We ran MS-PBEl on Sc₂O in P-3m1, No. 164 and found that its heat of formation is -1.90 eV per atom. We ran MACE-MPA-0 (machine-learned potential) on BaY2O4 in Cmcm and found that its atomic volume is 16.3 Å3/atom. We ran EAM (force field) on AlPt₃ in Fm-3m, No. 225 (remark: without LO-TO splitting) and found that its highest phonon wavenumber at q = 0 (without LO–TO splitting) is 221 cm-1. We ran sX-LDA on RbGeAs in P3m1, No. 156 (on the lattice of KGeAs) and found that its calculated direct band gap is 0.505 eV. We ran DFT-LDA on NiFe₃ in P6₃/mmc, No. 194 (remark: not the ground state) and found that its magnetic moment is 2.16 μB per atom. We ran v2-sregTM on HgLiSBr in P3m1, No. 156 (remark: doubtful) and found that its hole effective mass (harmonic mean over directions) is 0.200 m₀. When Hf₂ZrCaO₇ in C2, No. 5 is calculated with DFT (PBEsol), the min. optical phonon freq. at Γ (imag. as negative) is 43.77 cm-1. When YLa₃Sb₄ in Cmmm, No. 65 is calculated with MACE-MPA-0 (machine-learned potential) (remark: without LO-TO splitting), the highest phonon wavenumber at q = 0 (without LO–TO splitting) is 151 cm-1. When 10H-SiC in P3m1, No. 156 (+1% biaxial strain in the (10-10) plane) is calculated with r2SCAN meta-GGA, the min. optical phonon freq. at Γ (imag. as negative) is 92.86 cm-1, the mean electronic dielectric constant ε_∞ is 6.661 and the direction-averaged n(0) is 2.581. Experiment gives unstrained SiC (4H, P63mc) a refractive index of 2.64 (at 600 nm). Experiment gives unstrained SiC (α) an electronic permittivity of 6.7 (from n squared). We ran PET-OMAD-S (machine-learned potential) on Hg₂Mg₃O₅ in Immm, No. 71 (remark: without LO-TO splitting) and found that its highest phonon wavenumber at q = 0 (without LO–TO splitting) is 569 cm-1. When MoVSi₃Ge in Cm, No. 8 is calculated with DFT (PBEsol) (remark: without LO-TO splitting), the highest phonon wavenumber at q = 0 (without LO–TO splitting) is 401 cm-1. When 1T-NbSe2 in P-3m1 (+3.6% shear strain between [11-20] and [0001]) is calculated with GFN1-xTB (tight binding), the min. optical phonon freq. at Γ (imag. as negative) is 103.8 cm-1. When Mn₅S₄Se in Cm, No. 8 (on the lattice of Cd5S4Se) is calculated with HSE06 hybrid DFT, the calculated band gap E_g is 1.81 eV. When In₃Ga₅N₈ in P3m1, No. 156 is calculated with r2SCAN meta-GGA (remark: without LO-TO splitting), the highest phonon wavenumber at q = 0 (without LO–TO splitting) is 725 cm-1. When PbNiRhCd in F-43m, No. 216 is calculated with MACE-MPA-0 (machine-learned potential), the bulk elastic modulus is 105 GPa. We ran HSE12 on FeVF₆ in R-3, No. 148 (-1% biaxial strain in the (0001) plane) and found that its largest on-site spin moment is 4.322 μB, its ΔE vs. the undeformed cell is 0.261 meV atom⁻¹ and its direction-averaged in-plane stress σ_ip (positive for tension) is -0.315 GPa.